Simulation summary

C12H16CaN12O16Rb2 in #12 was studied in r²SCAN+rVV10, where its volumetric mass density equals 2.23 g/cc.

Within DFT (r2SCAN), cubic boracite B7ClMg3O13 is found to have a volumetric mass density of 2.98 g/cc. Experimentally, B7ClMg3O13 (boracite, Pca21) has a density of 2.94 g/cm³.

AgBaBi2In in #119 was studied in r²SCAN+rVV10 (remark: elastically unstable), where its volumetric mass density equals 8.25 g/cc.

Within r²SCAN+rVV10, CaBiBS4 in C2/m (remark: elastically unstable) is found to have a volumetric mass density of 3.99 g/cc.

beta-O7V2Zn2 was studied in DFT (r2SCAN) (remark: elastically unstable), where its volumetric mass density equals 4.30 g/cc.

Within DFT (r2SCAN), F5K2Sb in #63 is found to have a volumetric mass density of 3.62 g/cc.

Within DFT (r2SCAN), C2Hf4InMg in #187 is found to have a volumetric mass density of 10.2 g/cc.

Within DFT (r2SCAN), TiV6Cr2 in C2/m is found to have a volumetric mass density of 6.34 g/cc.

Within DFT (r2SCAN), CaFeN3 in Pmma is found to have a volumetric mass density of 3.33 g/cc.

Within DFT (r2SCAN), F14Sr4Zn3 in #189 is found to have a volumetric mass density of 4.79 g/cc.

Cu5U in #216 was studied in DFT (r2SCAN), where its volumetric mass density equals 10.7 g/cc. In experiments on Cu5U (F-43m), the density is 10.6 g/cm³.

Within DFT (r2SCAN), Au2LaY2 in #127 (remark: elastically unstable) is found to have a volumetric mass density of 8.93 g/cc.